{"formula": "In4NP3", "case": "(11-20) film, about 10 Å thick", "xc": "vdW-DF3-opt1", "electron affinity [eV]": 4.77}